Q: What does HISS give for CoMgAs (010) in Pnma (3.9 Å film) (remark: doubtful: it includes the strain energy of another functional's geometry)?
A: The surface energy per unit area is 1.15 J/m².

Task: estimate the DFT (LDA) result for AlGaFe (100) in I4mm (12.1 Å film) (remark: doubtful: it includes the strain energy of another functional's geometry).
Answer: surface energy per unit area 2.78 J/m²

Task: estimate the PBEsol+D3(BJ) result for the (10-11) surface of Ca4Ga2Al in R-3m (4.4 Å film) (remark: doubtful: it includes the strain energy of another functional's geometry).
Answer: surface energy per unit area 0.99 J/m²

Q: What does SevenNet-0 (machine-learned potential) give for Co3Ta (100) in I4/mmm (3.6 Å film)?
A: The surface energy per unit area is 2.34 J/m².

Q: What does MS-B86bl give for the (101) surface of RhGa4 in P-421c (7.9 Å film) (remark: doubtful: it includes the strain energy of another functional's geometry)?
A: The surface energy per unit area is 0.50 J/m².

Task: estimate the DFT (LDA) result for CuNi2Co (110) in P4/mmm (7.0 Å film) (remark: doubtful: it includes the strain energy of another functional's geometry).
Answer: surface energy per unit area 2.73 J/m²

Q: What does EAM (force field) give for Al5Ni (110) in P4/mmm (7.9 Å film)?
A: The surface energy per unit area is 1.18 J/m².

Task: estimate the PET-MAD-S 1.6 (machine-learned potential) result for Ag2Ba (11-20) in P6/mmm (9.6 Å film).
Answer: surface energy per unit area 0.65 J/m²

Task: estimate the DFT-r2SCAN result for Mo3TaTi (010) in Fmm2 (6.8 Å film).
Answer: surface energy per unit area 2.72 J/m²

Q: What does mBEEF give for Pt5Ta (110) in C2/m (14.1 Å film) (remark: doubtful: it includes the strain energy of another functional's geometry)?
A: The surface energy per unit area is 2.27 J/m².

Task: estimate the BEEF-vdW result for Ga2PdY2 (010) in C2/m (4.3 Å film) (remark: doubtful: it includes the strain energy of another functional's geometry).
Answer: surface energy per unit area 1.30 J/m²

Q: What does DFT-PBEsol give for Al12Ru (001) in Im-3 (11.2 Å film)?
A: The surface energy per unit area is 1.26 J/m².

Task: estimate the vdW-DF3-opt1 result for BiInAg (001) in Immm (17.6 Å film) (remark: doubtful: it includes the strain energy of another functional's geometry).
Answer: surface energy per unit area 0.82 J/m²

Task: estimate the DFT (LDA) result for AlZn3Y4 (10-10) in R-3m (4.3 Å film) (remark: doubtful: it includes the strain energy of another functional's geometry).
Answer: surface energy per unit area 1.52 J/m²

Q: What does DFT-PBEsol give for Mo3Ti2 (100) in C2/m (12.7 Å film)?
A: The surface energy per unit area is 2.50 J/m².

Task: estimate the DFT-HSE06 result for the (111) surface of Ra2Sn in Fm-3m (4.9 Å film).
Answer: surface energy per unit area 0.27 J/m²